First-principles data

Task: estimate the r2SCAN result for NpAgSb2 (P4/nmm).
Answer: average partial charge on neptunium by Bader partitioning 1.45 e, average partial charge on silver by Bader partitioning -0.15 e and average partial charge on antimony by Bader partitioning -0.65 e

Q: What does r2SCAN+rVV10 give for Bi2CdF12 (P-1)?
A: The average partial charge on bismuth by Bader partitioning is 3.01 e, the average partial charge on cadmium by Bader partitioning is 1.58 e and the average partial charge on fluorine by Bader partitioning is -0.63 e.

Task: estimate the r2SCAN+U+rVV10 result for monoclinic Fe₂SnI₈ (iron tin iodide) (No. 12).
Answer: average partial charge on iron by Bader partitioning 1.13 e, average partial charge on tin by Bader partitioning 0.99 e and average partial charge on iodine by Bader partitioning -0.41 e

Q: What does r2SCAN give for tetragonal GdRh₂B₂C (No. 139)?
A: The average partial charge on gadolinium by Bader partitioning is 1.80 e, the average partial charge on rhodium by Bader partitioning is -0.48 e, the average partial charge on boron by Bader partitioning is 0.77 e and the average partial charge on carbon by Bader partitioning is -2.38 e.

Q: What does r2SCAN give for monoclinic intermetallic Ba₃Ag₂In₃ (No. 12)?
A: The average partial charge on barium by Bader partitioning is 1.18 e, the average partial charge on silver by Bader partitioning is -0.69 e and the average partial charge on indium by Bader partitioning is -0.72 e.

Q: What does r2SCAN give for monoclinic intermetallic RhAu₂Ga₈ (No. 12)?
A: The average partial charge on rhodium by Bader partitioning is -0.96 e, the average partial charge on gold by Bader partitioning is -0.98 e and the average partial charge on gallium by Bader partitioning is 0.37 e.

Q: What does r2SCAN give for monoclinic YTeO₄F (No. 12)?
A: The average partial charge on yttrium by Bader partitioning is 2.38 e, the average partial charge on tellurium by Bader partitioning is 3.25 e, the average partial charge on oxygen by Bader partitioning is -1.21 e and the average partial charge on fluorine by Bader partitioning is -0.80 e.

Q: What does r2SCAN+rVV10 give for monoclinic PdGeTe₄ (No. 10)?
A: The average partial charge on palladium by Bader partitioning is -0.16 e, the average partial charge on germanium by Bader partitioning is 0.35 e and the average partial charge on tellurium by Bader partitioning is -0.05 e.

Q: What does r2SCAN+U+rVV10 give for trigonal Rb₃NaCo₂Br₈ (rubidium sodium cobalt bromide) (No. 164)?
A: The average partial charge on rubidium by Bader partitioning is 0.88 e, the average partial charge on sodium by Bader partitioning is 0.87 e, the average partial charge on cobalt by Bader partitioning is 1.09 e and the average partial charge on bromine by Bader partitioning is -0.71 e.

Q: What does r2SCAN+U give for Cr6O11 (P-1)?
A: The average partial charge on chromium by Bader partitioning is 2.01 e and the average partial charge on oxygen by Bader partitioning is -1.10 e.

Task: estimate the r2SCAN result for tetragonal intermetallic Ba₂RhAgGa (No. 129).
Answer: average partial charge on barium by Bader partitioning 1.16 e, average partial charge on rhodium by Bader partitioning -0.81 e, average partial charge on silver by Bader partitioning -1.26 e and average partial charge on gallium by Bader partitioning -0.25 e

Q: What does r2SCAN+rVV10 give for hexagonal intermetallic CaCu (No. 194)?
A: The average partial charge on calcium by Bader partitioning is 1.02 e and the average partial charge on copper by Bader partitioning is -1.02 e.

Q: What does r2SCAN+rVV10 give for monoclinic Na₄BaSi₂Se₆ (No. 5)?
A: The average partial charge on sodium by Bader partitioning is 0.86 e, the average partial charge on barium by Bader partitioning is 1.46 e, the average partial charge on silicon by Bader partitioning is 1.67 e and the average partial charge on selenium by Bader partitioning is -1.37 e.

Task: estimate the r2SCAN+U result for cubic Be₃Mn₄Ge₃O₁₂S (No. 218).
Answer: average partial charge on beryllium by Bader partitioning 1.77 e, average partial charge on manganese by Bader partitioning 1.47 e, average partial charge on germanium by Bader partitioning 2.47 e, average partial charge on oxygen by Bader partitioning -1.44 e and average partial charge on sulfur by Bader partitioning -1.30 e

Task: estimate the r2SCAN result for La2Pd3InGa4 (P-4m2).
Answer: average partial charge on lanthanum by Bader partitioning 1.58 e, average partial charge on palladium by Bader partitioning -1.02 e, average partial charge on indium by Bader partitioning -0.02 e and average partial charge on gallium by Bader partitioning -0.02 e

Task: estimate the r2SCAN+U result for K3HgNi2F9 (P-3m1).
Answer: average partial charge on potassium by Bader partitioning 0.90 e, average partial charge on mercury by Bader partitioning 1.32 e, average partial charge on nickel by Bader partitioning 1.49 e and average partial charge on fluorine by Bader partitioning -0.78 e

Task: estimate the r2SCAN result for Mg3ZrRh4 (P4/mmm).
Answer: average partial charge on magnesium by Bader partitioning 1.58 e, average partial charge on zirconium by Bader partitioning 1.63 e and average partial charge on rhodium by Bader partitioning -1.59 e

Q: What does r2SCAN give for cubic intermetallic CaPdAgSn (No. 216)?
A: The average partial charge on calcium by Bader partitioning is 1.35 e, the average partial charge on palladium by Bader partitioning is -0.82 e, the average partial charge on silver by Bader partitioning is -0.43 e and the average partial charge on tin by Bader partitioning is -0.11 e.

Q: What does r2SCAN+rVV10 give for monoclinic ordered Ba₀.₅Ca₂.₅As₂ (No. 12)?
A: The average partial charge on barium by Bader partitioning is 1.27 e, the average partial charge on calcium by Bader partitioning is 1.40 e and the average partial charge on arsenic by Bader partitioning is -2.07 e.

Task: estimate the r2SCAN result for MnIr3Zn2 (Cmmm).
Answer: average partial charge on manganese by Bader partitioning 0.99 e, average partial charge on iridium by Bader partitioning -0.72 e and average partial charge on zinc by Bader partitioning 0.59 e

Task: estimate the r2SCAN result for tetragonal Ra₄AmO₅ (radium americium oxide) (No. 79).
Answer: average partial charge on radium by Bader partitioning 1.47 e, average partial charge on americium by Bader partitioning 1.55 e and average partial charge on oxygen by Bader partitioning -1.49 e

Q: What does r2SCAN give for tetragonal Ca₂Zn₄AlGe₃ (calcium zinc aluminum germanide) (No. 115)?
A: The average partial charge on calcium by Bader partitioning is 1.41 e, the average partial charge on zinc by Bader partitioning is -0.19 e, the average partial charge on aluminum by Bader partitioning is 0.76 e and the average partial charge on germanium by Bader partitioning is -0.94 e.

Q: What does r2SCAN+rVV10 give for monoclinic Rb₆Au₂ICl₃ (No. 12)?
A: The average partial charge on rubidium by Bader partitioning is 0.83 e, the average partial charge on gold by Bader partitioning is -0.79 e, the average partial charge on iodine by Bader partitioning is -0.80 e and the average partial charge on chlorine by Bader partitioning is -0.86 e.

Q: What does r2SCAN+U give for tetragonal Sr₅Mn₅O₁₃ (strontium manganese oxide) (No. 83)?
A: The average partial charge on strontium by Bader partitioning is 1.61 e, the average partial charge on manganese by Bader partitioning is 1.79 e and the average partial charge on oxygen by Bader partitioning is -1.30 e.

Q: What does r2SCAN+U give for UVO5 (Pbcm)?
A: The average partial charge on uranium by Bader partitioning is 2.93 e, the average partial charge on vanadium by Bader partitioning is 2.35 e and the average partial charge on oxygen by Bader partitioning is -1.06 e.

Q: What does r2SCAN give for monoclinic intermetallic YMg₅Au₆ (No. 10)?
A: The average partial charge on yttrium by Bader partitioning is 1.76 e, the average partial charge on magnesium by Bader partitioning is 1.61 e and the average partial charge on gold by Bader partitioning is -1.63 e.

Q: What does r2SCAN give for ZrFe2Al5 (Cmme)?
A: The average partial charge on zirconium by Bader partitioning is 0.80 e, the average partial charge on iron by Bader partitioning is -1.56 e and the average partial charge on aluminum by Bader partitioning is 0.46 e.

Q: What does r2SCAN give for Bi7Nb3O18 (P1)?
A: The average partial charge on bismuth by Bader partitioning is 1.97 e, the average partial charge on niobium by Bader partitioning is 2.87 e and the average partial charge on oxygen by Bader partitioning is -1.25 e.

Q: What does r2SCAN give for cubic intermetallic RhIrCuGa (No. 216)?
A: The average partial charge on rhodium by Bader partitioning is -0.33 e, the average partial charge on iridium by Bader partitioning is -0.74 e, the average partial charge on copper by Bader partitioning is 0.31 e and the average partial charge on gallium by Bader partitioning is 0.76 e.

Task: estimate the r2SCAN+U result for monoclinic MgNiFe₄O₈ (magnesium nickel iron oxide) (No. 12).
Answer: average partial charge on magnesium by Bader partitioning 1.75 e, average partial charge on nickel by Bader partitioning 1.32 e, average partial charge on iron by Bader partitioning 1.87 e and average partial charge on oxygen by Bader partitioning -1.32 e

Q: What does r2SCAN+rVV10 give for KCu2TaSe4 (Ama2)?
A: The average partial charge on potassium by Bader partitioning is 0.86 e, the average partial charge on copper by Bader partitioning is 0.33 e, the average partial charge on tantalum by Bader partitioning is 1.71 e and the average partial charge on selenium by Bader partitioning is -0.81 e.

Q: What does r2SCAN give for Ce3NS3 (Pnma)?
A: The average partial charge on cerium by Bader partitioning is 1.87 e, the average partial charge on nitrogen by Bader partitioning is -1.63 e and the average partial charge on sulfur by Bader partitioning is -1.32 e.